Compound & Space group & Functional & Result \\
\hline
Sr2SnB6S12 & Cc & DFT (LDA) & volumetric mass density 2.95 g/cm^3 \\
orthorhombic Au2Br3ClZn & Ima2, orthorhombic & r2SCAN+rVV10 & volume 27.8 A^3/atom \\